First-principles data

splitting of surface-bound AlH into adsorbed aluminum and hydrogen atoms on Ni(111) / r²SCAN+rVV10//rev-vdW-DF2 (remark: the same calculation in rev-vdW-DF2 missed its lab check; the saddle is mainly another motion than the bond's breaking) / activation barrier from the adsorbed reactant: 0.71 eV
CH3CH(CH3)NC(CH)NCH(CH3)CH3 on Co/Si-terminated CoSi2(110) / rev-vdW-DF2 / shortest bond from adsorbate C to surface Si: 1.87 Å / shortest bond from adsorbate C to surface Co: 2.06 Å / shortest bond from adsorbate H to surface Co: 1.79 Å / shortest bond from adsorbate N to surface Si: 1.88 Å / shortest bond from adsorbate N to surface Co: 2.07 Å / C-H bond length within the adsorbate: 1.16 Å